Simulation summary

At the v2-sregTM level, Al₃In₂P₄Sb (space group P1) shows a directionally averaged hole effective mass (harmonic mean) of 0.286 m_0.

At the HSE03 level, Mg2LaPd2 (space group I4/mmm) shows an average volume per atom of 21.7 Å3/atom.